First-principles data

SiH* on Ni(111), surface cell area 0.85 nm² by rev-vdW-DF2 (remark: not checked against measurements) => ΔE$_{f}$ per adsorbate at 1.2 nm^-2 vs. SiH$_{4}$(g) and H$_{2}$(g), mean -1.22 eV, ΔE$_{f}$ per adsorbate at 4.7 nm^-2 vs. SiH$_{4}$(g) and H$_{2}$(g), mean -1.27 eV, ΔE$_{f}$ per adsorbate at 7.1 nm^-2 vs. SiH$_{4}$(g) and H$_{2}$(g), mean -1.28 eV, ΔE$_{f}$ per adsorbate at 9.4 nm^-2 vs. SiH$_{4}$(g) and H$_{2}$(g), mean -1.28 eV, ΔE$_{f}$ per adsorbate at 11.8 nm^-2 vs. SiH$_{4}$(g) and H$_{2}$(g), mean -1.10 eV, ΔE$_{f}$ per adsorbate at 18.9 nm^-2 vs. SiH$_{4}$(g) and H$_{2}$(g), mean -0.20 eV